Calculated properties

Task: estimate the GGA-PBEsol result for AlGaInP$_{3}$ in #156 (biaxially strained by +1% in the ordered crystal's own (0001) plane).
Answer: lattice constant a 3.995 Å and lattice constant c 9.648 Å

Task: estimate the LDA result for Ge$_{2}$NiPd(110) in #25 (thickness t = 7.3 Å) (remark: doubtful).
Answer: density of states within about 0.2 eV of the Fermi level 0.478 states/eV per atom